DFT results

We ran MACE-MPA-0 (machine-learned potential) on MoW [Cmmm] and found that its Voigt–Reuss–Hill shear modulus is 132.5 GPa, its Young's modulus (Voigt–Reuss–Hill average) is 351.8 GPa, its Poisson's ratio (Hill) is 0.327, its polycrystalline longitudinal elastic wave velocity vl is 5.933 km s⁻¹, its isotropic aggregate VS is 3.007 km s⁻¹ and its θD from the mean sound velocity is 399.5 K. We ran r²SCAN on Mo2NbN3 [P63/mmc] and found that its crystallographic density Dx is 8.811 g/cc, its average nearest-neighbor distance is 2.188 Å, its unit cell dimension a is 2.876 Å and its cell length c is 17.20 Å. We ran LDA on Sn5Si7 [P3m1] and found that its V/N is 24.7 Å³ per atom. We ran SevenNet-l3i5+D3(BJ) (machine-learned potential) on In2Mg2O5 [C2/m] (remark: without LO-TO splitting) and found that its top zone-centre optical mode is 669 cm-1.